Calculated properties

Formula, Space group, System, Functional, Result, expt.
CuGaSSe(010) surface, "Cc, #9", film thickness 3.8 Å, PBEsol, electron affinity 3.70 eV, -
dhcp K(10-10) surface, -, film thickness 8.2 Å, r2SCAN, WF 2.40 eV, K (Im-3m): work function = 2.22 eV (average value)